First-principles data

* HfZrSn intermetallic (#129), Pb_{Sn}, 1/8 substitution: PET-MAD-S 1.6 (machine-learned potential) energy of substitution 0.70 eV
* hafnium silver antimonide (Hf₆AgSb₂) (#189): r²SCAN formation energy per atom -0.35 eV per atom
* hafnium zirconium sulfide (HfZr₂S₆) (#148), 2D form, 1L: LDA VBM depth below vacuum 6.58 eV
* spinel cadmium aluminate: WC computed band gap 2.77 eV
* yttrium platinum silicide (Y₃Pt₂Si₃) (#63), Al_{Si} (9-fold site), 1/18 substitution: HSE06 DOS near E_F (about ±0.4 eV) 0.271 states/eV per atom
* Ga₂Al intermetallic (#123), In_{Ga}, 1/36 substitution: PBEsol DOS near E_F (about ±0.4 eV) 0.386 states/eV per atom
* Zr₃TaMn₈ intermetallic (#8), Fe_{Mn} (site 3 of 4), 1/24 substitution: PBEsol DOS near E_F (about ±0.4 eV) 1.265 states/eV per atom, spin polarization ratio near the Fermi energy 16.68 %, M_tot per cell 16.99 μB, largest local magnetic moment (spin contribution) 1.434 μB
* La4GeP2Se (P2/m), neutral O interstitial, 32-atom cell: AM05 DOS near E_F (about ±0.4 eV) 0.330 states/eV per atom
* CoPt₉Sn₂ intermetallic (#123), Co_{Sn}×, 24 atoms per supercell: r²SCAN (remark: not the ground state) average outward displacement of the defect's nearest neighbors -0.038 Å, largest host-atom relaxation distance 0.066 Å
* TiTaW2 (P4mm), neutral H interstitial, 32-atom cell, from the pure elements: r²SCAN E_form -0.66 eV
* cadmium mercury telluride (CdHg₄Te₅) (#44), (100) surface, 9.2-Å-thick slab: r²SCAN mean NN distance 2.773 Å, vertical distance between the film's topmost and bottommost nuclei 7.551 Å, minimum atomic pair distance r_min 2.761 Å
* Sc2Pt4AlGe (Amm2): r²SCAN V/N 16.5 Å³/atom
* Mg₂SnSiP₄ (#82), (100) surface, 8.7-Å-thick slab: HSE06 computed band gap 1.61 eV
* antifluorite dimagnesium carbide, (110) surface, 7.7-Å-thick slab: TASK electron affinity (EA) 2.72 eV
* VSe₂ (vanadium diselenide) (#64): v2-sregTM DOS near E_F (about ±0.4 eV) 0.347 states/eV per atom, spin polarization ratio near the Fermi energy -25.02 %, largest local magnetic moment (spin contribution) 1.017 μB
* NaMoO2 (P-1), V substituting for Mo (site 2 of 2), 1 in 8: r²SCAN energy of substitution -0.96 eV
* iridium rhodium zinc silicide (IrRhZn₄Si₂) (#187), (112̄0) surface, 8.1-Å-thick slab: PBEsol (remark: doubtful: the cells may differ in a second way, such as a distortion that only some of them made, so their differences needn't come from the stated change) work function 4.88 eV
* Ga7Te10 (R32), V substituting for Te (site 4 of 5), 1 in 20: LDA M_tot per cell 3 μB, largest local magnetic moment (spin contribution) 2.188 μB
* FeCo₄Pt₆Cu intermetallic (#25): HISS (remark: doubtful: the cell isn't fully relaxed) computed band gap 0.00 eV
* hafnium titanium sulfide (HfTi₄S₁₀) (#164), Va_{S}× (site 2 of 5), 60 atoms per supercell: r2SCAN+D3(BJ) average outward displacement of the defect's nearest neighbors 0.217 Å, largest host-atom relaxation distance 0.222 Å
* TiAg3Zn12 (P4/mmm), neutral Ti-on-Zn antisite (site 5 of 5), 32-atom cell: PBEsol DOS near E_F (about ±0.4 eV) 0.398 states/eV per atom
* Pt2S2SeTe (P3m1), As substituting for Te (site 2 of 2), 1 in 6: r2SCAN+D3(BJ) DOS near E_F (about ±0.4 eV) 0.173 states/eV per atom
* bismuth gallium aluminum nitride (BiGa₂AlN₄) (#40): HSE06 V/N 13.0 Å³/atom
* vanadium gallium oxide (VGaO₂) (#166), (112̄0) surface, 4.1-Å-thick slab: r2SCAN+rVV10 γ_surf 1.45 J/m^2